Simulation summary

[HSE12] CsKZnSn in No. 38, point defect Na_K, sublattice concentration 1/8: computed widest gap near the Fermi level = 0.957 eV, computed gap between filled and empty levels = 0.957 eV
[WC] HgZnS2 in No. 6, neutral point defect S_Hg (site 1 of 3), cell size N_atoms = 24: computed widest gap near the Fermi level = 0.969 eV, computed gap between filled and empty levels = 0.969 eV
[DD-RSH-CAM] MgMn2P2O8F2 in No. 2, neutral point defect V_Mn (site 2 of 2), cell size N_atoms = 30 (remark: doubtful): computed widest gap near the Fermi level = 2.241 eV
[HSE06 hybrid DFT] Cu6MnWSe8 in P-4m2, neutral Se-on-Cu antisite (site 2 of 3), 32-atom cell: computed widest gap near the Fermi level = 0.218 eV, computed gap between filled and empty levels = 0.218 eV, net spin moment of the cell = 7 μB, largest spin moment on one atom = 4.131 μB